Simulation summary

Compound & Space group & System & Theory & Remark & Result & measured \\
\hline
bare Ru(0001) slab & - & reaction Ru(PhEt)(Et-chd) → Ru(PhEt)* + Et-chd* (Ru(PhEt)(Et-chd) = (1-ethyl-1,4-cyclohexadiene)(ethylbenzene)ruthenium) at a full inhibitor layer of ethanol (bound by EtOH → C2H5O* + ½ H2; 5.7 per nm²), surface cell area 1.57 nm², p = 10 Pa & transition-state theory on rev-vdW-DF2//r²SCAN+rVV10 & not checked against measurements; from a constrained structure, not a true saddle; the inhibitors move aside, over an unknown barrier; with estimated vibrations & log10 of the rate constant from the adsorbed state in s⁻¹ at 250 °C -35.9 & - \\
gas-phase dissociative ionization e⁻ + InCpMe2 → InCpMe⁺ + CH3 + 2 e⁻ & - & - & B2GP-PLYP-D3(BJ)//ωB97X-D3(BJ) & not checked against measurements & thermodynamic threshold (T = 0 K) 8.28 eV & - \\
gas-phase reaction HfCl4 + HOSiH2OSiH2OH → Hf(OSiH2OSiH2OH)Cl3 + HCl & - & second reactant: a molecular model of a pair of neighbouring silanols; surface modeled: silica & transition-state theory with Eckart tunneling on PW6B95-D3(BJ)//ωB97X-D3(BJ) & not checked against measurements; a proton relay through the neighboring OH wasn't searched, and can be far lower; another of the model's groups binds in the highest saddle, which may lie too low; overstated, as the saddle lies below the reactants & decadic logarithm of the reaction rate constant in cm³ per molecule per second at 100 °C in the high-pressure limit -9.6; decadic logarithm of the reaction rate constant in cm³ per molecule per second at 200 °C in the high-pressure limit -10.0; decadic logarithm of the reaction rate constant in cm³ per molecule per second at 300 °C in the high-pressure limit -10.9; decadic logarithm of the reaction rate constant in cm³ per molecule per second at 400 °C in the high-pressure limit -11.6 & - \\
a free-standing (111) film of 10 cation layers cut from polar orthorhombic (Pca21) ZrO2 & - & polar axis c, with 1 × (OH⁻ added on the positive face and H⁺ added on the negative face) per 46 Å² cell & LDA on r²SCAN+rVV10 geometries & not checked against measurements & γ_surf (mean of both faces, relative to the crystal and free H2O at 0 K) 1.09 J m⁻²; excess energy over the bulk monoclinic (P21/c) polymorph and free H2O molecules at 0 K 196.5 meV per cation; ΔE_bulk of the parent phase relative to the m-phase (P21/c) 40.1 meV per cation; total-energy change per pair of compensating surface charges, relative to the bare film, with H2O consumed (negative if favored) -3.414 eV & - \\
reaction Pt(MeCp)(CH3)3* + O* → Pt(MeCp)(CH2)(CH3)2* + OH* on Pt(111) & - & - & harmonic transition-state theory on rev-vdW-DF2 & this method missed its lab check on barriers & lg(k_f/s⁻¹) at 200 °C, site-normalised, unit coverages -1.1; lg(k_f/s⁻¹) at 300 °C, site-normalised, unit coverages 1.3; lg(k_f/s⁻¹) at 400 °C, site-normalised, unit coverages 3.0; 300 °C reverse rate constant per site at unit coverages, log10(k/s⁻¹) -10.0 & - \\
reaction CH4* → CH3* + H* on Rh(111) precovered with 7.9 CH3 per nm² & - & periodic surface cell of 1.01 square nanometres & optB88-vdW//rev-vdW-DF2 & not checked against measurements; the layer rearranges into a higher form than its reference, and a lower one may exist; the search may have missed a lower arrangement of the layer & reaction energy for separately adsorbed reactants and products 1.13 eV & - \\
hexagonal Si3N4 & P63/m & β-Si3N4-type phase, (01-10)[2-1-10] slip system, shear with all other strains free to relax & DFT-r2SCAN & - & small-strain shear modulus 121 GPa & - \\
GaAs:Se (F-43m, [Se] = 1.4×10²¹ cm⁻³, 6.25% of the As sublattice) & - & periodic neutral impurities, r2SCAN lattice of the undoped host, spin-orbit coupling neglected & HSE06 on r²SCAN geometries & this method missed its lab check & Burstein–Moss shift of the undoped host at the same electron concentration in the rigid-band approximation 0.907 eV; optical effective mass m*_opt from rigidly filling the undoped host's conduction band with as many electrons 0.235 m₀; unscreened plasma energy of the undoped host in the rigid-band approximation at the same electron concentration 2.84 eV & - \\
polar Pca2₁ ZrO2 with cation-site fractions of 3.12% Sc and 3.12% Ta & - & zero external stress, one Zr30ScTaO64 SQS supercell, one domain, index 1 for the long axis and 3 for the polar axis, pointing along P relative to fluorite & DFT-r2SCAN & not checked against measurements & elastic stiffness C44 86 GPa; elastic stiffness C55 83 GPa; elastic stiffness C66 121 GPa & - \\
gaseous GeF2 & - & name: difluorogermylene & binary-encounter-Bethe (BEB) theory on Hartree-Fock orbitals with an ωB97M-V threshold & not checked against measurements & total ionization cross section at an incident electron energy of 12 eV 0.0128 Å²; total ionization cross section at an incident electron energy of 15 eV 0.279 Å²; total ionization cross section at an incident electron energy of 20 eV 0.940 Å²; total ionization cross section at an incident electron energy of 30 eV 2.44 Å²; total ionization cross section at an incident electron energy of 50 eV 3.91 Å²; total ionization cross section at an incident electron energy of 70 eV 4.46 Å² & - \\
the gas-phase reaction Se(OEt)2 + NH3 → Se(NH2)(OEt) + EtOH & - & - & ωB97M(2)//PBE0-D3(BJ) & not checked against measurements & ΔH_rxn at 298 K 0.3 kJ mol⁻¹ & - \\
tetragonal PbTiO3 & P4mm & N on O's site, on the 2c site with 2 Ti neighbours at a mean 1.97 Å & DFT-HSE06 & not checked against measurements & maximum stable charge state 3 e; q_min (lowest stable charge state) -1 e & - \\
AlMe2Cl adsorbed on Cu(100), with half a layer of Cl in fourfold hollows (c(2×2)) & - & coverage 0.99 per nm², intact & vdW-DF2 & not checked against measurements; may include a relaxation of the slab itself; counts from the monomer, though the vapour can be largely dimers & E_ads (negative for stable adsorption) -0.50 eV & - \\
substitutional Sr on the Hf site with a paired O vacancy at the 180° domain boundary on the (010) plane in polar Pca2₁ Hf0.5Zr0.5O2 & - & with the tetragonal pattern reversed and the polar layers in register, which is locally Pbca, cations ordered in planes that alternate along c, charge 0, defect at (0, 0, 0) and (0.25, -0.25, 0.25) of the non-polar parent's cell, 3-fold O site, one defect per 53 Å² of wall & LDA on r²SCAN+rVV10 geometries & not checked against measurements & domain-wall binding energy of the defect (positive = bound) 0.116 eV; absolute difference in defect energy between the two domains 0.001 eV & - \\
V_Te + V_Te (adjacent, same plane) in freestanding 1L GaTe & - & - & r²SCAN+rVV10 with spin–orbit coupling & the same atoms are lower as another defect; such values missed their lab check & (+2/+1) defect level above the top of the valence band -0.42 eV; (+2/+1) defect level below the bottom of the conduction band 2.13 eV; ε(+2/+1) − E_vac -5.82 eV & - \\
surface-bound H atom on Si-terminated NbSi2(10-12) & - & - & rev-vdW-DF2 & - & q_Bader(ads) -0.59 e; ΔWF on adsorption, 1.53 nm² per adsorbate -0.07 eV; highest-frequency harmonic mode of the adsorbate 1453 cm⁻¹ & - \\
MeNH2 adsorbed on bare Co(0001) & - & associative (non-dissociative) adsorption at 1.19 nm⁻² & r²SCAN+rVV10 & this method missed its lab check & E_ads (negative for stable adsorption) -1.17 eV & - \\
gas-phase dissociation Si(nPr)(OMe) → Si(OMe) + nPr & - & - & B2GP-PLYP-D3(BJ)//ωB97X-D3(BJ) & not checked against measurements & ΔE_diss(0 K) 2.90 eV & - \\
gas-phase reaction GaEtCl2 → GaHCl2 + C2H4 & - & - & ωB97M-V//PBE0-D3(BJ) & this method missed its lab check & Δ‡H at 298 K (one step) 197.7 kJ mol⁻¹; one-step free-energy barrier, ΔG‡, at T = 298 K and p = 1 bar 203 kJ mol⁻¹; one-step free-energy barrier, ΔG‡, at T = 500 K and p = 1 bar 206 kJ mol⁻¹; one-step free-energy barrier, ΔG‡, at T = 700 K and p = 1 bar 208 kJ mol⁻¹ & - \\
bond scission of adsorbed MoOI4 that gives MoI4* and O* on molybdenum (321) & - & - & RPBE//rev-vdW-DF2 & only an estimate, as no saddle converged; further bonds break past the saddle & activation energy from the adsorbed reactant 0.12 eV; E_a,app (from the gas-phase reactant) -5.73 eV & - \\
amorphous mixed oxide of indium, gallium and zinc in the atomic proportions 4:1:1 & - & Ga atom (neighbours O at 1.89, 1.91, 1.93 and 2.05 Å; nearest metal Ga at 2.86 Å; 1.9 Å from the defect) with the most spin in its sphere at an O vacancy holding one H (charge 0; as H on metal; the missing O was bonded to 3 In and 1 Zn; nearest metals In at 1.9 Å, Ga at 1.9 Å, In at 2.5 Å, In at 3.0 Å and Zn at 3.0 Å) & LAK on r²SCAN geometries & not checked against measurements; a learned potential made the glass; the structure isn't a minimum in HSE06; it may ionize in a larger cell; the isotropic part lacks core polarization; this form is never the stable one in HSE06 & isotropic average Tr(A)/3 of the ⁶⁹Ga hyperfine tensor 1178 MHz; ⁶⁹Ga principal HFCC (smallest in magnitude) 1120 MHz; ⁶⁹Ga hyperfine coupling A_yy (intermediate-magnitude principal value) 1120 MHz; ⁶⁹Ga HFC tensor principal value of greatest magnitude 1292 MHz & - \\
water-solvated [Cu(CH3S)(H2O)2] complex & - & T-shaped, singlet, ligand bound by 1 thiol S; ligand, in any protonation state: methanethiolate & ωB97M-V/SMD//B3LYP-D4 with 12 explicit outer waters & - & net intrinsic atomic orbital charge of the outer-sphere water molecules 0.05 e & - \\
alpha-quartz SiO2 & P3221 & vacancy of Si next to interstitial H, charge 0, spin 1/2, about C1 symmetry, nucleus: O with 1 O at 1.33 Å, part of the defect and with the most spin & DFT-HSE06 & - & isotropic hyperfine interaction with the oxygen-17 nucleus -44.6 MHz; ¹⁷O axial hyperfine parameter b with A∥ = a + 2b -122 MHz; electric quadrupole interaction constant eQV_zz/h of O-17 20.3 MHz; EFG asymmetry (V_xx − V_yy)/V_zz 0.52; Voronoi spin population of the atom 0.727 electrons; l = 0 projected spin population in the atom's PAW sphere 0.010 electrons & - \\
non-crystalline InGaZnO4 & - & In atom (bonded to 5 O; 2.63 Å from the defect) at an O vacancy holding two H (charge 0; as one H on metal and a hydroxyl; the missing O was bonded to 3 In; nearest metals In at 2.0 Å, In at 2.1 Å, In at 2.3 Å, Zn at 3.0 Å and Zn at 3.2 Å) & DFT-r2SCAN & not checked against measurements; a learned potential made the glass; it may ionize in a larger cell; includes a lasting rearrangement of the glass; with the core hole its sign may differ & initial-state In 1s core-level binding energy shift relative to the In average in the defect-free film 0.36 eV; initial-state indium 1s core-electron binding energy minus that of the same atom without the defect 0.10 eV & - \\
orthorhombic intermetallic K2Au3 & Immm & relaxed using the r2SCAN functional, a the shortest axis and c the longest & r²SCAN with spin–orbit coupling + Boltzmann transport with a constant relaxation time & the same calculation in r2SCAN missed its lab check on Hall coefficients for a constant mean free path; a component's sign depends on the scattering that is assumed; so anisotropic that a polycrystal's value can lie far from the mean & ordinary Hall coefficient for B ∥ a and ω_cτ ≪ 1 at 295 K (R_H < 0 for electrons) -3.58 ×10⁻¹⁰ m³/C; ordinary Hall coefficient R_0 at 295 K in a weak field parallel to b (negative for electron-like carriers) -3.80 ×10⁻¹⁰ m³/C; low-field ordinary R_H (295 K, H ∥ c) 0.215 ×10⁻¹⁰ m³/C; ordinary R_H at 295 K (low-field limit, directional average, negative if electron-like) -2.39 ×10⁻¹⁰ m³/C & - \\
gas-phase bond cleavage in SiClI3⁻ yielding SiI3 + Cl⁻ & - & - & ωB97M-V//ωB97X-D3(BJ) & not checked against measurements & fragmentation energy at 0 K 2.44 eV & - \\
gamma-MoC & P-6m2 & - & rev-vdW-DF2 & - & nearest-neighbour C-C distance 2.822 Å; shortest C-Mo interatomic distance 2.193 Å; nearest-neighbour Mo-Mo distance 2.822 Å & - \\
elementary step CH2CCH* → CH2C* + CH* on the Ru/Si-terminated (110) surface of RuSi in the CsCl structure type & - & - & optB88-vdW//rev-vdW-DF2 & not checked against measurements & reaction energy for separately adsorbed reactants and products 0.04 eV & - \\
Al & Fm-3m & - & RPBE & - & a-axis length 4.066 Å & a = 4.05 Å (pure aluminum) \\
PSG with a cation fraction P/(P + Si) of 1/9 (model Si32P4O74) & - & reaction Si-O + H2O → Si-OH + H-O of one molecule with one Si-O bond, single site chosen for a low-energy product: bond length 1.65 Å, Si under attack bound to 4 O, departing O bound to 1 P and 1 Si with a bond angle of 130° & transition-state theory on r²SCAN+rVV10 & not checked against measurements; the glass is a bond-switching model; may be several orders of magnitude too high; rough, as the saddle's unstable mode wasn't resolved; no tunnelling or back reaction & lg k at 25 °C (rate constant k in s⁻¹, reactant molecule already beside the bond) -4.2; log10(r/s⁻¹) for the per-bond rate r at 25 °C and an equilibrium gas pressure of 1 bar -5.4 & - \\
the reaction Ni(PF3)3* → Ni(PF3)2* + PF3* on Al/Ni-terminated NiAl(110) & - & - & optB88-vdW//rev-vdW-DF2 & this method puts whole depositions too far uphill & reaction energy for separately adsorbed reactants and products -0.29 eV & - \\
hexagonal InN (indium nitride) & P63mc & O substituting for N at an IDB*-type inversion domain boundary on (10-10), net charge +1 e & DFT-r2SCAN & not checked against measurements & segregation energy at the site closest to the fault plane (negative = bound) -0.159 eV & - \\